Calculated properties

With r²SCAN+rVV10, we obtain for the etch step *ReF4 + *F → ReF5(g) (the Re is an adatom, and takes F from the terrace) on (0001) surface of rhenium carrying 3.8 F per nm² on the terrace (simulation cell with a 1.05 nm² cross-section parallel to the surface) (remark: not checked against measurements; the open-shell product is less sure) a reaction energy (to the separated products) of 4.05 eV, a desorption energy of the gaseous product of 3.09 eV and a desorption energy of the gaseous product (from its lowest adsorbed form found) of 3.82 eV.
Calculations on Si3H8(ads) → SiH3SiH2(ads) + SiH3(ads) on the Si-terminated (110) surface of Mo3Si at a N(CH3)2 precoverage of 3.7 nm⁻² (1.35 nm² of surface per periodic cell) with r²SCAN+rVV10//rev-vdW-DF2 (remark: not checked against measurements; the layer rearranges into a higher form than its reference, and a lower one may exist; an adsorbate has partly split; the search may have missed a lower arrangement of the layer) yield a reaction energy (each species adsorbed separately) of -0.90 eV.
With rev-vdW-DF2, we obtain for the reaction HCHO* → CH2* + O* on Ir(111) precovered with 2.9 CH2CHCH2 per nm² (1.03 nm² cell) (remark: not checked against measurements) a reaction energy (each species adsorbed separately) of -0.24 eV.
With r²SCAN+rVV10//rev-vdW-DF2, we obtain for HCl* → Cl* + H* on Si-terminated NbSi2(10-12) with 13.7 O/nm² precoverage (1.53 nm² of surface per periodic cell) (remark: not checked against measurements; the surface itself rearranges; the layer rearranges into a lower form than its reference; an adsorbed state may be short-lived; only a state on top of the layer, and a chemisorbed one may have been missed; the layer has a lower arrangement that the search missed; may include a further rebuilding of the surface) a reaction energy (each species adsorbed separately) of -2.53 eV.
With r²SCAN+rVV10//rev-vdW-DF2, we obtain for the reaction TaCp2* → Ta(cyclo[CCHCHCHCH])(Cp)* + H* on N-terminated ε-TaN(10-11) (remark: this method puts whole depositions too far uphill; an adsorbate's ring lies on the surface, and has nearly left its metal) a reaction energy (each species adsorbed separately) of -1.25 eV.
With r²SCAN+rVV10, we obtain for the etch step F(g) → F (on the site's own Sn), with the surface's Si-Si parted, and Si-F formed, and Sn-F parted (the first reaction of F• near the Sn-Si back bond of (*Si)SnF3; once the site has reacted with 2 F2; Sn in place of the reacting Si atom) on dimer-reconstructed Si(100)-(2×1) surface with each dimer atom capped by one F (simulation cell with a 1.18 nm² cross-section parallel to the surface) (remark: not checked against measurements) a reaction energy (from the separated reactants to the product) of -3.70 eV.
With RPBE//rev-vdW-DF2, we obtain for the reaction AlCl2* → AlCl* + Cl* on Al/Cu-terminated θ-CuAl2(101) (remark: this method puts whole depositions too far uphill) a reaction energy (each species adsorbed separately) of -0.15 eV.
With rev-vdW-DF2, we obtain for the reaction Zr(cyclo[CCHCHCHCH])(N(CH3)2)3* → Zr(N(CH3)2)3* + cyclo[CCHCHCHCH]* on Al-terminated D023-ZrAl3(110) (remark: this method puts whole depositions too far uphill) a reaction energy (each species adsorbed separately) of 0.06 eV.
Calculations on the reaction Al(Me-amd)(C2H5)2* → Al(Me-amd)(C2H5)* + C2H5* on Al-terminated NiAl(100) (Me-amd: N,N'-dimethylacetamidinate) with optB88-vdW//rev-vdW-DF2 (remark: this method puts whole depositions too far uphill; a bond is so stretched that an adsorbate may be little more than its pieces) yield a reaction energy (each species adsorbed separately) of -0.64 eV.
Calculations on the reaction B-N + HCl → B-Cl + H-N of one molecule with one B-N bond in amorphous sp²-BN (for one representative 1.44 Å B–N bond, attacked B coordinated by 3 N, leaving N by 3 B, at 110° and 119° to the breaking bond) with rev-vdW-DF2 on r²SCAN+rVV10 geometries (remark: the same calculation in r2SCAN+rVV10 missed its lab check on reaction energies; the glass is a bond-switching model) yield a reaction energy (from the free gas and the empty glass, negative if favourable) of 1.17 eV.
Calculations on the reaction W(C6H6)* + O* → W* + cyclo[CH(O)CHCHCHCHCH]* on W(110) with r²SCAN+rVV10//rev-vdW-DF2 (remark: this method puts whole depositions too far uphill; an adsorbate's ring lies on the surface, and has nearly left its metal) yield a reaction energy (each species adsorbed separately) of 1.90 eV.
With r²SCAN+rVV10//rev-vdW-DF2, we obtain for the surface step NH2* + O* → NH* + OH* on the Hf/N-terminated (100) face of HfN (remark: not checked against measurements) a reaction energy (each species adsorbed separately) of 0.44 eV.